Calculated properties

Q: What does PBEsol give for TaVIr<sub>2</sub> in I4mm, no. 107 (remark: doubtful)?
A: The relative energy taking the P4/mmm atomic ordering with 0% unlike-species pairs as zero is 10.33 meV/atom.